With PBEsol, we obtain for intermetallic MgZrZn (P4/nmm) an atomic volume of 19.1 Å^3/atom.